{"formula": "Ni8AuSn4Te8 (nickel gold tin telluride)", "sg": "P63/mmc", "case": "(0001)-oriented surface", "xc": "learned potential, on a structure that it relaxed and DFT didn't", "COOH adsorption energy from a machine learning potential (structure relaxed with that potential, not DFT) [eV]": -0.21, "HCOO adsorption energy from a machine learning potential (structure relaxed with that potential, not DFT) [eV]": -0.20, "E_ads(COOH) − E_ads(HCOO) (MLIP energies, MLIP-relaxed geometry, no DFT relaxation) [eV]": -0.02}
{"formula": "Co3Ni2Ga4Ge2 (cobalt nickel gallium germanide)", "sg": "Immm", "case": "(011)-oriented surface, slab: large", "xc": "learned potential, on a structure that it relaxed and DFT didn't", "COOH adsorption energy from a machine learning potential (structure relaxed with that potential, not DFT) [eV]": -0.56, "HCOO adsorption energy from a machine learning potential (structure relaxed with that potential, not DFT) [eV]": -0.96, "E_ads(COOH) − E_ads(HCOO) (MLIP energies, MLIP-relaxed geometry, no DFT relaxation) [eV]": 0.40}
{"formula": "Co2AlC", "sg": "P4/mmm", "case": "(001) surface, slab: large", "xc": "learned potential, on a structure that it relaxed and DFT didn't", "COOH adsorption energy from a machine learning potential (structure relaxed with that potential, not DFT) [eV]": -0.53, "HCOO adsorption energy from a machine learning potential (structure relaxed with that potential, not DFT) [eV]": 0.07, "E_ads(COOH) − E_ads(HCOO) (MLIP energies, MLIP-relaxed geometry, no DFT relaxation) [eV]": -0.60}
{"formula": "Co2GaAl intermetallic", "sg": "Fm-3m", "case": "(110)-oriented surface", "xc": "learned potential, on a structure that it relaxed and DFT didn't", "COOH adsorption energy from a machine learning potential (structure relaxed with that potential, not DFT) [eV]": -1.26, "HCOO adsorption energy from a machine learning potential (structure relaxed with that potential, not DFT) [eV]": -1.63, "E_ads(COOH) − E_ads(HCOO) (MLIP energies, MLIP-relaxed geometry, no DFT relaxation) [eV]": 0.37}